- tetragonal Pb2ZrTiO6 (No. 99): crystal optics for second-harmonic generation (r2SCAN's bands, shifted to HSE06's gap) short-wavelength phase-matching limit of the SHG output 609 nm, Δn at 1064 nm 0.065
- Hf5Ti3Ge4O24 (C2): PBE0 formation energy -2.88 eV atom⁻¹
- cubic KMgAsO3 (No. 198): a learned potential, Reuss's bound at 300 K, on a structure that the potential relaxed and DFT didn't MLFF Reuss bound on the bulk modulus at T = 300 K 48.3 GPa
- hexagonal ZrNiAl (No. 189): r2SCAN, for the best-conducting or the mean polarisation energy of the first plasmon for the polarisation of highest conductivity or averaged over polarisations 16.43 eV
- cubic RhIn2 (No. 225): PBE formation energy -0.29 eV atom⁻¹
- orthorhombic CsBiCdSeS2 (No. 63): HSE06 calculated smallest valence-to-conduction band separation at the same k-point 2.05 eV
- rhombohedral SrPbF6 (No. 148): PBEsol formation energy -2.66 eV atom⁻¹
- rhombohedral Y6WO12 (No. 148): HSE06 calculated smallest valence-to-conduction band separation at the same k-point 4.60 eV
- triclinic Lu3GaZr2F20 (No. 1): HSE06, on the structure from r2SCAN, of the electrons alone, at long wavelengths HSE06 refractive index 1.430, birefringence Δn calculated with HSE06 0.027
- trigonal Li2UF6 (No. 157): r2SCAN+U volumetric mass density 6.13 g/cm^3
- rhombohedral NaZrReH6 (No. 160): r2SCAN cell volume per atom 9.1 A^3/atom
- rhombohedral PbBi2S4 (No. 166): r2SCAN+rVV10 volumetric mass density 6.84 g/cm^3, formation energy ΔE_cp relative to the most competing phases 27 meV per atom, cohesive energy per atom 3.42 eV atom⁻¹ [expt.: PbBi2S4 (galenabismuthite, Pnma): density 7.04 g/cm³ (298 K)]
- orthorhombic RbSbSiO5 (No. 33): r2SCAN cell volume per atom 14.5 A^3/atom
- zinc-blende GaP (F-43m), gap: HSE06, wavelength: 589, thickness: 500: r2SCAN with independent particles and HSE06's gap, at long wavelengths static refractive index in the independent-particle approximation 2.97, long-wavelength birefringence in the independent-particle approximation 0.000 [expt.: refractive index 3.31 (typical value)]
- Rb2K2I (P-3m1): r2SCAN+rVV10 transport spin polarisation P_t (negative for minority spin) 0.0 %, RMS Fermi velocity v_F,rms 6.55 10⁵ m/s, lowest plasma frequency ω_p along any direction 0.43 eV, electron mean free path–resistivity product λρ_0 41.8 10⁻¹⁶ Ω m², minimum ρλ over the transport axes 28.4 10⁻¹⁶ Ω m², ρλ along the worst axis 733.8 10⁻¹⁶ Ω m²
- tetragonal Cd4P2Se (No. 137): HSE06 calculated smallest valence-to-conduction band separation at the same k-point 0.69 eV
- AuGa4 (I4/mmm): r2SCAN calculated band-gap energy 0.00 eV
- NaTaOCl4 (C2): derived from perturbation theory for the dielectric response (r2SCAN) greatest of the three principal refractive indices 1.95, largest principal value of Z*(Ta) 9.55 e
- trigonal TaMoSe3Br (No. 156): r2SCAN+D4 cell volume per atom 23.4 A^3/atom
- monoclinic Rb2TaNbO6 (No. 12): HSE06 calculated band-gap energy 4.71 eV
- triclinic AlB2P3O12 (No. 1): r2SCAN formation energy -2.57 eV atom⁻¹
- tetragonal K2TeI4 (No. 123): r2SCAN cell volume per atom 45.8 A^3/atom
- orthorhombic KBePO4 (No. 33): r2SCAN+rVV10 formation energy -2.74 eV atom⁻¹
- hexagonal LuTe (No. 187): r2SCAN+rVV10 max. plasma freq. 3.21 eV, maximum-to-median ratio of the three principal plasma frequencies 1.1